Calculated properties

LaNiAl9 intermetallic in P63/mmc
functional: r²SCAN
abs. cross section per particle volume (small sphere in water, 400–700 nm): 9.2 μm²/μm³
abs. cross section per particle volume (small sphere in water, 700–1350 nm): 2.5 μm²/μm³

strontium rhodium arsenide Sr2RhAs in P21/m
functional: r2SCAN+rVV10
abs. cross section per particle volume (small sphere in water, 400–700 nm): 19 μm²/μm³
abs. cross section per particle volume (small sphere in water, 700–1350 nm): 3.2 μm²/μm³

ZrRh5In2 in I4/mmm
functional: r²SCAN
abs. cross section per particle volume (small sphere in water, 400–700 nm): 13 μm²/μm³
abs. cross section per particle volume (small sphere in water, 700–1350 nm): 3.3 μm²/μm³

LaNiCu11 intermetallic in C2/m
functional: r²SCAN
abs. cross section per particle volume (small sphere in water, 400–700 nm): 18 μm²/μm³
abs. cross section per particle volume (small sphere in water, 700–1350 nm): 3.8 μm²/μm³

La3HfBi5 intermetallic in P63/mcm
functional: r2SCAN+rVV10
abs. cross section per particle volume (small sphere in water, 400–700 nm): 12 μm²/μm³
abs. cross section per particle volume (small sphere in water, 700–1350 nm): 4.7 μm²/μm³

As1 In3 S2 in Immm
functional: r²SCAN
abs. cross section per particle volume (small sphere in water, 400–700 nm): 16 μm²/μm³
abs. cross section per particle volume (small sphere in water, 700–1350 nm): 11 μm²/μm³

barium cerium iron oxide Ba2CeFeO6 in Fm-3m
functional: r2SCAN+U
abs. cross section per particle volume (small sphere in water, 400–700 nm): 5.6 μm²/μm³
abs. cross section per particle volume (small sphere in water, 700–1350 nm): 6.3 μm²/μm³

hafnium zirconium bismuth phosphide HfZrBiP in P-3m1
functional: r²SCAN
abs. cross section per particle volume (small sphere in water, 400–700 nm): 12 μm²/μm³
abs. cross section per particle volume (small sphere in water, 700–1350 nm): 5.6 μm²/μm³